Calculated properties

[ωB97M-V//ωB97X-D3(BJ)] gas-phase dissociation HfCpCl⁺ → HfCl⁺ + Cp (remark: not checked against measurements; spin-contaminated): dissociation energy at 0 K = 5.05 eV
[ωB97M-V//ωB97X-D3(BJ)] the gas-phase dissociation AlOF⁺ → AlF + O⁺ (remark: not checked against measurements): dissociation energy at 0 K = 7.56 eV
[ωB97M-V//ωB97X-D3(BJ)] gas-phase dissociation Mo(C4H6)(CO)⁺ → Mo(CO) + 1,3-C4H6⁺, ligand: butadiene (remark: not checked against measurements; unsure, as CCSD(T) disagrees; a ground state's spin is unsure): dissociation energy at 0 K = 5.05 eV
[ωB97M-V//ωB97X-D3(BJ)] Br atom loss from the rearranged gas-phase CHBrI2⁺ ion to give CHI2⁺ (remark: not checked against measurements): dissociation energy at 0 K = 1.11 eV
[ωB97M-V//ωB97X-D3(BJ)] gas-phase dissociation GaCl2(OPh)⁺ → GaCl2⁺ + OPh (remark: not checked against measurements): dissociation energy at 0 K = 2.84 eV
[ωB97M-V//ωB97X-D3(BJ)] gas-phase dissociation ZnMe2(SMe2)⁺ → ZnMe2 + Me2S⁺ (remark: not checked against measurements): dissociation energy at 0 K = 1.03 eV
[ωB97M-V//ωB97X-D3(BJ)] gas-phase dissociation RhCp(CO)(PMe3)⁻ → Rh(CO)(PMe3)⁻ + Cp (remark: not checked against measurements; the ion is at best metastable; a dipole-bound anion wouldn't show in this basis): dissociation energy at 0 K = 2.67 eV
[ωB97M-V//ωB97X-D3(BJ)] loss of Cl⁺ from gas-phase LaCl2I⁺ leaving neutral LaClI (remark: not checked against measurements): dissociation energy at 0 K = 9.30 eV
[ωB97M-V//ωB97X-D3(BJ)] gas-phase dissociation AlCl2(NMe2)⁻ → AlCl2⁻ + NMe2 (remark: not checked against measurements): dissociation energy at 0 K = 2.21 eV
[ωB97M-V//ωB97X-D3(BJ)] unimolecular decomposition of the free MnF3 cation to F + MnF2⁺ (remark: not checked against measurements): dissociation energy at 0 K = 2.35 eV
[ωB97M-V//ωB97X-D3(BJ)] gas-phase reaction Ru(N2)⁺ → Ru + N2⁺ (remark: not checked against measurements; unsure, as CCSD(T) disagrees; an atom's spin-orbit lowering may be too small): dissociation energy at 0 K = 9.73 eV
[ωB97M-V//ωB97X-D3(BJ)] gas-phase dissociation SiF3(dmp)⁺ (rearranged) → SiF3⁺ + dmp, dmp: 3-dimethylaminopropyl (remark: not checked against measurements): dissociation energy at 0 K = 5.59 eV
[ωB97M-V//ωB97X-D3(BJ)] the gas-phase dissociation BMeCl2⁺ → BCl2 + CH3⁺ (remark: not checked against measurements): dissociation energy at 0 K = 3.46 eV
[ωB97M-V//ωB97X-D3(BJ)] the gas-phase dissociation SiHF2⁻ → SiHF⁻ + F (remark: not checked against measurements): dissociation energy at 0 K = 6.24 eV
[ωB97M-V//ωB97X-D3(BJ)] the gas-phase dissociation RhCp(py)⁻ (rearranged) → RhCp⁻ + pyridine, py: pyridine (remark: not checked against measurements): dissociation energy at 0 K = 1.90 eV
[ωB97M-V//ωB97X-D3(BJ)] the gas-phase dissociation MoH2Cl3⁻ → MoH2Cl2⁻ + Cl (remark: not checked against measurements): dissociation energy at 0 K = 3.45 eV
[ωB97M-V//ωB97X-D3(BJ)] the gas-phase dissociation nPrSH⁻ (in loosely held pieces) → CH3CH2CHSH⁻ + H, parent molecule: 1-propanethiol (remark: not checked against measurements; the ion is at best metastable): dissociation energy at 0 K = 2.71 eV
[ωB97M-V//ωB97X-D3(BJ)] unimolecular decomposition of the free CF3CH2CF3 cation to F + CF3CH2CF2⁺, parent molecule: 1,1,1,3,3,3-hexafluoropropane (remark: not checked against measurements): dissociation energy at 0 K = 0.93 eV
[ωB97M-V//ωB97X-D3(BJ)] gas-phase elimination of an atomic oxygen anion from CrOCl2⁻ to leave CrCl2 (remark: not checked against measurements; unsure, as CCSD(T) disagrees): dissociation energy at 0 K = 5.97 eV
[ωB97M-V//ωB97X-D3(BJ)] gas-phase dissociation Fe(chd)(CO)2⁺ → Fe(chd)(CO)⁺ + CO, chd: 1,3-cyclohexadiene (remark: not checked against measurements): dissociation energy at 0 K = 0.89 eV
[ωB97M-V//ωB97X-D3(BJ)] gas-phase dissociation Sn(dmamp)⁻ (rearranged) → Sn + dmamp⁻, dmamp: 1-dimethylamino-2-methyl-2-propoxo (remark: not checked against measurements; an atom's spin-orbit lowering may be too small): dissociation energy at 0 K = 2.21 eV
[ωB97M-V//ωB97X-D3(BJ)] the gas-phase dissociation SiH2(OMe)⁻ → SiH2 + OCH3⁻ (remark: not checked against measurements): dissociation energy at 0 K = 3.47 eV
[ωB97M-V//ωB97X-D3(BJ)] Sn(OH)3 + OH⁺ product channel in the gas-phase dissociation of Sn(OH)4⁺ (remark: not checked against measurements): dissociation energy at 0 K = 6.07 eV
[ωB97M-V//ωB97X-D3(BJ)] gas-phase fragmentation [PH(SiH3)]⁺ (rearranged structure) → H⁺ + P(SiH3) (remark: not checked against measurements): dissociation energy at 0 K = 9.09 eV
[ωB97M-V//ωB97X-D3(BJ)] unimolecular decomposition of the free ReO2Br cation to O + ReOBr⁺ (remark: not checked against measurements): dissociation energy at 0 K = 5.79 eV
[ωB97M-V//ωB97X-D3(BJ)] the gas-phase dissociation Ru(EtCp)Et(CO)2⁻ → Ru(EtCp)(CO)2⁻ + C2H5 (remark: not checked against measurements): dissociation energy at 0 K = 0.61 eV
[ωB97M-V//ωB97X-D3(BJ)] anion dissociation ((CF3CO)2O⁻ → CF3C(O)OC(O)CF2⁻ + F, gas phase), parent molecule: trifluoroacetic anhydride (remark: not checked against measurements): dissociation energy at 0 K = 3.49 eV
[ωB97M-V//ωB97X-D3(BJ)] the gas-phase dissociation Si(SH)2⁻ → Si(SH) + SH⁻ (remark: not checked against measurements): dissociation energy at 0 K = 1.97 eV
[ωB97M-V//ωB97X-D3(BJ)] gas-phase elimination of an atomic oxygen anion from SeOCl2⁻ to leave SeCl2 (remark: not checked against measurements): dissociation energy at 0 K = 4.92 eV
[ωB97M-V//ωB97X-D3(BJ)] gas-phase elimination of an atomic iodine anion from SiCl2I2⁻ to leave SiCl2I (remark: not checked against measurements): dissociation energy at 0 K = 1.57 eV
[ωB97M-V//ωB97X-D3(BJ)] loss of O⁺ from gas-phase P(O)H2⁺ leaving neutral PH2 (remark: not checked against measurements): dissociation energy at 0 K = 9.51 eV
[ωB97M-V//ωB97X-D3(BJ)] gas-phase bond cleavage of the WH cation yielding W + H⁺ (remark: not checked against measurements; includes a large, rough spin-orbit shift; a ground state's spin is unsure): dissociation energy at 0 K = 8.41 eV